* a-Ta₂O₅ with an OH site density of 4.7 sites/nm², reaction [C6H6N]* + Ru(tmm)(CO)3 → [C6H6N]Ru(tmm)(CO)2* + CO (Ru(tmm)(CO)3 = tricarbonyl(trimethylenemethane)ruthenium) at a full inhibitor layer of aniline (bound by aniline + OH* → C6H6N* + H2O; 3.9 per nm²), less one molecule per cell,, 1.27 nm² cell, gas at 10 Pa: transition-state theory on ωB97M-V//r2SCAN+rVV10 (remark: not checked against measurements; from a constrained structure, not a true saddle; one patch of a glass that a learned potential made; the slab has a lower form; with estimated vibrations) log10(k/s⁻¹) from the adsorbed state at 250 °C -9.1
* OH-terminated a-WO₃ (4.1 OH/nm²) as a model for tungsten native oxide, reaction pyridine → C5H4N* + H* (by C-H scission), 1.46 nm² cell, gas at 10 Pa: transition-state theory on ωB97M-V//r2SCAN+rVV10 (remark: r2SCAN+rVV10 missed its lab check on sticking probabilities; a lower path may exist; one patch of a glass that a learned potential made; with estimated vibrations) log10(k/s⁻¹) from the adsorbed state at 250 °C -14.7
* bare W(110), reaction Hf(NMe2)4 → Hf(NMe2)3* + NMe2* (Hf(NMe2)4 = tetrakis(dimethylamido)hafnium) at a full inhibitor layer of thiophene (bound by thiophene → C4H4S*; 2.7 per nm²), 1.48 nm² cell, gas at 10 Pa: transition-state theory on rev-vdW-DF2//r2SCAN+rVV10 (remark: not checked against measurements; with estimated vibrations) log10(k/s⁻¹) from the adsorbed state at 250 °C -6.7
* amorphous Si3N4 with 4.3 NH2 and 4.3 NH per nm², reaction N-H* + Ru(tmm)(CO)3 → N-Ru(CO)3(tmm·H)* (Ru(tmm)(CO)3 = tricarbonyl(trimethylenemethane)ruthenium) at a full inhibitor layer of 2,2,6,6-tetramethyl-3,5-heptanedione (enol) (bound by Hthd + NH2* → C11H19O2* + NH3; 1.7 per nm²), 1.16 nm² cell, gas at 10 Pa: transition-state theory on ωB97M-V//r2SCAN+rVV10 (remark: not checked against measurements; from a constrained structure, not a true saddle; its edge-sharing tetrahedra may be unusually reactive; one patch of a glass that a learned potential made; the slab has a lower form; with estimated vibrations) log10(k/s⁻¹) from the adsorbed state at 250 °C -28.1